Calculated properties

With hybrid DFT (HSE06), we obtain for an N dangling bond (backed by three Ga) with added Cl near the interface of Si3N4 on the polar faces of Al0.25Ga0.75N (1.0 Å into the Al0.25Ga0.75N from interface 2, the N face, (000-1), of Al0.25Ga0.75N against Si3N4) (remark: one site in one model; a lower structure may be missing; the passivant also bonds to other atoms; this method missed its lab check) a transition level above valence band of Al0.25Ga0.75N (+2/+1) of 0.91 eV and a transition level above valence band of Al0.25Ga0.75N (+1/0) of 1.26 eV.

With TASK, we obtain for an N vacancy with added H near the interface of Al2O3 on Al0.25Ga0.75N(0001) (1.5 Å into the Al0.25Ga0.75N from interface 1, the Ga face, (0001), of Al0.25Ga0.75N against Al2O3) (remark: one site in one model; a metastable level in HSE06; includes a wider rearrangement of the stack; its depth differs with its charge; the same calculation in HSE06 missed its lab check) a transition level above valence band of Al0.25Ga0.75N (0/-1) of 3.51 eV and a transition level above valence band of Al0.25Ga0.75N (-1/-2) of 3.29 eV.